Computed values

Si(100) 2×1 with both atoms of every dimer bearing one F, etch step (*Ge)2(*GeF)SiF + F(g) → (*Ge)2SiF2 + *GeF• (F• breaking the Si-Ge dimer bond, from the Si side; Ge in place of three of the site's Si neighbours), 1.18 nm² cell by r2SCAN+rVV10 => change in zero-point energy from the separated reactants to the product 0.06 eV